First-principles data

compound	space group	case	theory	remark	result
Fe$_2$CoNi	P$\bar{6}$m2	+2% biaxial strain in the (11-20) plane	PET-OMat-S (machine-learned potential)	doubtful	strain energy per atom 6.814 meV/atom; ⟨σ$_∥$⟩ (tension positive) 3.172 GPa
SnBi$_2$Te$_4$	I$\bar{4}$m2	+0.5% uniaxial strain along [001]	PBE	-	strain energy per atom 0.195 meV/atom; uniaxial stress (+ tensile, − compressive) 0.391 GPa
molybdenum(IV) telluride (MoTe$_2$)	-	isolated sheet, -1.5% biaxial strain in its plane	MACE-MPA-0 (machine-learned potential)	-	strain energy per atom 4.889 meV/atom; mean in-plane stress (σ$_{xx}$ + σ$_{yy}$)/2 (negative in compression) -1.474 N/m
Ga$_3$AlP$_3$As	Amm2	+2.4% uniaxial strain along [100], other dimensions held	PBE	-	strain energy per atom 5.219 meV/atom; uniaxial stress (+ tensile, − compressive) 3.261 GPa
Cd5S3Se2	R3m	-1% biaxial strain in the (0001) plane	PBEsol	-	strain energy per atom 1.533 meV/atom; ⟨σ$_∥$⟩ (tension positive) -0.948 GPa
Ti2TaNbRu4	P4/mmm	+2% biaxial strain in the (001) plane	PET-OMat-S (machine-learned potential)	-	strain energy per atom 10.51 meV/atom; ⟨σ$_∥$⟩ (tension positive) 5.714 GPa
HgZnSeTe	P3m1	+3% biaxial strain in the (11-20) plane	r2SCAN	-	strain energy per atom 12.81 meV/atom; ⟨σ$_∥$⟩ (tension positive) 2.497 GPa
WSSe	-	isolated sheet, -1.5% biaxial strain in its plane	CHGNet 0.3.0 (machine-learned potential)	-	strain energy per atom 5.727 meV/atom; mean in-plane stress (σ$_{xx}$ + σ$_{yy}$)/2 (negative in compression) -1.926 N/m
Cu$_6$GaPb	Pmm2	-2% uniaxial strain along [100]	PET-OMat-S (machine-learned potential)	-	strain energy per atom 1.773 meV/atom; uniaxial stress (+ tensile, − compressive) -1.942 GPa
Al$_2$InGaTeSe$_3$	-	isolated sheet, +2% biaxial strain in its plane	PET-OMat-S (machine-learned potential)	-	strain energy per atom 6.155 meV/atom; mean in-plane stress (σ$_{xx}$ + σ$_{yy}$)/2 (negative in compression) 1.399 N/m
MgAg$_5$Cd$_4$	P4/mmm	-3% biaxial strain in the (110) plane	PET-OMAD-S (machine-learned potential)	-	strain energy per atom 18.09 meV/atom; ⟨σ$_∥$⟩ (tension positive) -5.827 GPa
tetragonal SiS2	I-42d	-4.5% uniaxial strain along [100]	SevenNet-l3i5 (machine-learned potential)	-	strain energy per atom 5.102 meV/atom; uniaxial stress (+ tensile, − compressive) -1.506 GPa
Fe$_2$GaSb	P2$_1$	-0.8% biaxial strain in the (001) plane	SevenNet-0 (machine-learned potential)	-	strain energy per atom 0.764 meV/atom; ⟨σ$_∥$⟩ (tension positive) -1.069 GPa
Sn$_2$Si$_3$Ge$_5$	Imm2	+3% uniaxial strain along [010]	SevenNet-0 (machine-learned potential)	-	strain energy per atom 2.959 meV/atom; uniaxial stress (+ tensile, − compressive) 1.350 GPa
hexagonal Pd2Ge	P-62m	+4.5% biaxial strain in the (10-10) plane, other dimensions held	PET-OMat-S (machine-learned potential)	-	strain energy per atom 51.69 meV/atom; ⟨σ$_∥$⟩ (tension positive) 10.31 GPa
TiZnGa$_2$	P4/mmm	+0.5% uniaxial strain along [001]	PET-OMat-S (machine-learned potential)	-	strain energy per atom 0.181 meV/atom; uniaxial stress (+ tensile, − compressive) 0.759 GPa
In4AlGa3P6As2	Pm	-2.4% biaxial strain in the (001) plane, other dimensions held	PBE	-	strain energy per atom 14.40 meV/atom; ⟨σ$_∥$⟩ (tension positive) -4.089 GPa
Zr$_2$VRu$_3$Si$_3$	Amm2	-1.2% biaxial strain in the (001) plane	MACE-MPA-0 (machine-learned potential)	-	strain energy per atom 4.408 meV/atom; ⟨σ$_∥$⟩ (tension positive) -3.906 GPa
cubic strontium titanium oxide	-	-4.5% uniaxial strain along [111]	rigid-ion Morse (force field)	-	strain energy per atom 24.32 meV/atom; uniaxial stress (+ tensile, − compressive) -14.41 GPa
BaSr2Sn3O9	P4/mmm	+1.5% biaxial strain in the (001) plane	rigid-ion Morse (force field)	-	strain energy per atom 5.687 meV/atom; ⟨σ$_∥$⟩ (tension positive) 4.312 GPa
delafossite copper indium oxide	-	-1.6% biaxial strain in the (11-20) plane	PBEsol	-	strain energy per atom 6.290 meV/atom; ⟨σ$_∥$⟩ (tension positive) -4.384 GPa
NaPd$_3$	I4/mmm	+3% biaxial strain in the (001) plane, other dimensions held	PET-OMat-S (machine-learned potential)	-	strain energy per atom 17.59 meV/atom; ⟨σ$_∥$⟩ (tension positive) 5.331 GPa
CuAu-ordered InGaP2	P-4m2	-2% biaxial strain in the (001) plane	PBE	-	strain energy per atom 6.525 meV/atom; ⟨σ$_∥$⟩ (tension positive) -2.230 GPa
WC-type tantalum(III) nitride	-	+1% biaxial strain in the (0001) plane	SevenNet-0 (machine-learned potential)	-	strain energy per atom 3.828 meV/atom; ⟨σ$_∥$⟩ (tension positive) 5.531 GPa
zinc(II) sulfide (ZnS)	P6$_3$mc	+2% biaxial strain in the (0001) plane	Stillinger-Weber (force field)	-	strain energy per atom 4.453 meV/atom; ⟨σ$_∥$⟩ (tension positive) 1.795 GPa
MoWS4	-	sheet, +4.5% uniaxial strain in its plane, at right angles to a shortest lattice vector, other dimensions held	Stillinger-Weber (force field)	-	strain energy per atom 19.32 meV/atom; uniaxial stress (tension positive) 4.683 N/m
Cd$_7$S$_5$Se$_2$	I$\bar{4}$m2	+2.25% shear strain between [001] and [110]	PET-OMAD-S (machine-learned potential)	-	strain energy per atom 0.939 meV/atom; shear component of the stress tensor 0.522 GPa
Li$_2$NbAsO$_6$	R3	+3% uniaxial strain along [0001], other dimensions held	PBEsol	-	strain energy per atom 2.649 meV/atom; uniaxial stress (+ tensile, − compressive) 3.196 GPa
Ta$_2$MoReS$_8$	Cm	+2.4% biaxial strain in the (100) plane, other dimensions held	r2SCAN+D3(BJ)	-	strain energy per atom 17.24 meV/atom; ⟨σ$_∥$⟩ (tension positive) 6.211 GPa
B2 MnNi	Pm$\bar{3}$m	+2.4% biaxial strain in the (110) plane	PET-OMat-S (machine-learned potential)	not the ground state	strain energy per atom 11.33 meV/atom; ⟨σ$_∥$⟩ (tension positive) 5.869 GPa
IrNiGe$_2$	Pmn2$_1$	-1% biaxial strain in the (001) plane	PET-OMat-S (machine-learned potential)	-	strain energy per atom 2.217 meV/atom; ⟨σ$_∥$⟩ (tension positive) -2.358 GPa
Al$_4$P$_3$As	P$\bar{4}$m2	+0.75% biaxial strain in the (001) plane	PBE	-	strain energy per atom 0.874 meV/atom; ⟨σ$_∥$⟩ (tension positive) 0.897 GPa